Simulation summary

Compound, Case, Theory, Remark, log10 of the frequency factor for reaction of the adsorbed molecule in s⁻¹ at 400 °C, "lg(k/s⁻¹) for the reaction starting from the adsorbed state, 400 °C"
amorphous HfO₂ bearing 6.7 fluorine atoms per square nanometer, "reaction MoCl5 → MoCl4* + Cl* at a full inhibitor layer of (dimethylamino)trimethylsilane (bound by SiMe3(NMe2) + F* → C2H6N* + SiC3H9F; 2.5 per nm²), 1.19 nm² surface unit cell, gas-phase pressure of 10 Pa", transition-state theory on r²SCAN+rVV10, not checked against measurements; one patch of a glass that a learned potential made; the slab has a lower form; with estimated vibrations, 11.2, 5.6